First-principles data

compound, symmetry, method, result
ordered Cs₁.₅K₀.₅ZnBr₄, #164, r2SCAN + spin-orbit coupling, spin-splitting energy ΔE (VB) 0.00 meV; valence-band spin-splitting coefficient α 0.00 eV Å; energy separation of the spin-split conduction bands 0.00 meV; conduction-band spin-splitting constant α 0.00 eV Å
C₈H₅N₅, #2, r2SCAN + spin-orbit coupling, spin-splitting energy ΔE (VB) 0.00 meV; valence-band spin-splitting coefficient α 0.00 eV Å; energy separation of the spin-split conduction bands 0.00 meV; conduction-band spin-splitting constant α 0.00 eV Å
CdSe, #186, r2SCAN + spin-orbit coupling, spin-splitting energy ΔE (VB) 0.00 meV; energy separation of the spin-split conduction bands 0.00 meV
BaMg₂P₂, #139, r2SCAN + spin-orbit coupling, spin-splitting energy ΔE (VB) 0.00 meV; valence-band spin-splitting coefficient α 0.00 eV Å; energy separation of the spin-split conduction bands 0.00 meV; conduction-band spin-splitting constant α 0.00 eV Å
Bi2Te3, P-3m1, r2SCAN + spin-orbit coupling, spin-splitting energy ΔE (VB) 0.00 meV; valence-band spin-splitting coefficient α 0.00 eV Å; energy separation of the spin-split conduction bands 0.00 meV; conduction-band spin-splitting constant α 0.00 eV Å
Na6O(SeO4)2, Fm-3m, r2SCAN + spin-orbit coupling, spin-splitting energy ΔE (VB) 0.00 meV; valence-band spin-splitting coefficient α 0.00 eV Å; energy separation of the spin-split conduction bands 0.00 meV; conduction-band spin-splitting constant α 0.00 eV Å
Ba₂PbCeO₆, #148, r2SCAN + spin-orbit coupling, spin-splitting energy ΔE (VB) 0.00 meV; valence-band spin-splitting coefficient α 0.00 eV Å; energy separation of the spin-split conduction bands 0.00 meV; conduction-band spin-splitting constant α 0.00 eV Å
Rb₆SbO₅Cl, #216, r2SCAN + spin-orbit coupling, spin-splitting energy ΔE (VB) 0.00 meV; energy separation of the spin-split conduction bands 0.00 meV
Ca₃PbTi₄O₁₂, #6, r2SCAN + spin-orbit coupling, spin-splitting energy ΔE (VB) 0.00 meV; valence-band spin-splitting coefficient α 0.06 eV Å; energy separation of the spin-split conduction bands 0.00 meV
LuBi2O4I, P4/mmm, r2SCAN + spin-orbit coupling, spin-splitting energy ΔE (VB) 0.00 meV; valence-band spin-splitting coefficient α 0.00 eV Å; energy separation of the spin-split conduction bands 0.00 meV; conduction-band spin-splitting constant α 0.00 eV Å
C₄H₈F₄MoN₂O₄Zn, #152, r2SCAN + spin-orbit coupling, spin-splitting energy ΔE (VB) 0.00 meV; energy separation of the spin-split conduction bands 5 meV
CsK₂CuO₂, #139, r2SCAN + spin-orbit coupling, spin-splitting energy ΔE (VB) 0.00 meV; valence-band spin-splitting coefficient α 0.00 eV Å; energy separation of the spin-split conduction bands 0.00 meV; conduction-band spin-splitting constant α 0.00 eV Å
Pb₃Te₂Cl₂, #12, r2SCAN + spin-orbit coupling, spin-splitting energy ΔE (VB) 0.00 meV; valence-band spin-splitting coefficient α 0.00 eV Å; energy separation of the spin-split conduction bands 0.00 meV; conduction-band spin-splitting constant α 0.00 eV Å
Li₆Ge₂O₇, #14, r2SCAN + spin-orbit coupling, spin-splitting energy ΔE (VB) 0.00 meV; valence-band spin-splitting coefficient α 0.00 eV Å; energy separation of the spin-split conduction bands 0.00 meV; conduction-band spin-splitting constant α 0.00 eV Å
CaAgSb, #62, r2SCAN + spin-orbit coupling, spin-splitting energy ΔE (VB) 0.00 meV; valence-band spin-splitting coefficient α 0.00 eV Å; energy separation of the spin-split conduction bands 0.00 meV; conduction-band spin-splitting constant α 0.00 eV Å
BaAgBr₃, #12, r2SCAN + spin-orbit coupling, spin-splitting energy ΔE (VB) 0.00 meV; valence-band spin-splitting coefficient α 0.00 eV Å; energy separation of the spin-split conduction bands 0.00 meV; conduction-band spin-splitting constant α 0.00 eV Å
Ra₂Ca₂Bi₂S, #139, r2SCAN + spin-orbit coupling, spin-splitting energy ΔE (VB) 0.00 meV; valence-band spin-splitting coefficient α 0.00 eV Å; energy separation of the spin-split conduction bands 0.00 meV; conduction-band spin-splitting constant α 0.00 eV Å
KCdScCl₆, #163, r2SCAN + spin-orbit coupling, spin-splitting energy ΔE (VB) 0.00 meV; valence-band spin-splitting coefficient α 0.00 eV Å; energy separation of the spin-split conduction bands 0.00 meV; conduction-band spin-splitting constant α 0.00 eV Å
K₂ZrBr₄Cl₂, #12, r2SCAN + spin-orbit coupling, spin-splitting energy ΔE (VB) 0.00 meV; valence-band spin-splitting coefficient α 0.00 eV Å; energy separation of the spin-split conduction bands 0.00 meV; conduction-band spin-splitting constant α 0.00 eV Å
LiGeSbO5, C2/c, r2SCAN + spin-orbit coupling, spin-splitting energy ΔE (VB) 0.00 meV; valence-band spin-splitting coefficient α 0.00 eV Å; energy separation of the spin-split conduction bands 0.00 meV; conduction-band spin-splitting constant α 0.00 eV Å
Rb₂PtTeSe, #44, r2SCAN + spin-orbit coupling, spin-splitting energy ΔE (VB) 18 meV; valence-band spin-splitting coefficient α 0.10 eV Å; energy separation of the spin-split conduction bands 64 meV
NH₄H₂PO₂, #67, r2SCAN + spin-orbit coupling, spin-splitting energy ΔE (VB) 0.00 meV; valence-band spin-splitting coefficient α 0.00 eV Å; energy separation of the spin-split conduction bands 0.00 meV; conduction-band spin-splitting constant α 0.00 eV Å
C₁₉H₁₅NO₂, #2, r2SCAN + spin-orbit coupling, spin-splitting energy ΔE (VB) 0.00 meV; valence-band spin-splitting coefficient α 0.00 eV Å; energy separation of the spin-split conduction bands 0.00 meV; conduction-band spin-splitting constant α 0.00 eV Å
C₁₇H₁₃AgClN₃O₄S, #2, r2SCAN + spin-orbit coupling, spin-splitting energy ΔE (VB) 0.00 meV; valence-band spin-splitting coefficient α 0.00 eV Å; energy separation of the spin-split conduction bands 0.00 meV; conduction-band spin-splitting constant α 0.00 eV Å
KIn₂F₇, #71, r2SCAN + spin-orbit coupling, spin-splitting energy ΔE (VB) 0.00 meV; valence-band spin-splitting coefficient α 0.00 eV Å; energy separation of the spin-split conduction bands 0.00 meV; conduction-band spin-splitting constant α 0.00 eV Å
C₂₀H₂₆N₁₀O₁₄, #2, r2SCAN + spin-orbit coupling, spin-splitting energy ΔE (VB) 0.00 meV; valence-band spin-splitting coefficient α 0.00 eV Å; energy separation of the spin-split conduction bands 0.00 meV; conduction-band spin-splitting constant α 0.00 eV Å
Sr₂BiTaO₆, #99, r2SCAN + spin-orbit coupling, spin-splitting energy ΔE (VB) 4 meV; energy separation of the spin-split conduction bands 37 meV; conduction-band spin-splitting constant α 0.42 eV Å
CuInW₂O₈, #15, r2SCAN + spin-orbit coupling, spin-splitting energy ΔE (VB) 0.00 meV; valence-band spin-splitting coefficient α 0.00 eV Å; energy separation of the spin-split conduction bands 0.00 meV; conduction-band spin-splitting constant α 0.00 eV Å
SbI₂Cl, #44, r2SCAN + spin-orbit coupling, spin-splitting energy ΔE (VB) 150 meV; energy separation of the spin-split conduction bands 0.00 meV
Tl₃ICl₂, #71, r2SCAN + spin-orbit coupling, spin-splitting energy ΔE (VB) 0.00 meV; valence-band spin-splitting coefficient α 0.00 eV Å; energy separation of the spin-split conduction bands 0.00 meV; conduction-band spin-splitting constant α 0.00 eV Å
Rb₃Br₂Cl, #164, r2SCAN + spin-orbit coupling, spin-splitting energy ΔE (VB) 0.00 meV; valence-band spin-splitting coefficient α 0.00 eV Å; energy separation of the spin-split conduction bands 0.00 meV; conduction-band spin-splitting constant α 0.00 eV Å
Cs₂NbOF₅, #107, r2SCAN + spin-orbit coupling, spin-splitting energy ΔE (VB) 4 meV; energy separation of the spin-split conduction bands 0.00 meV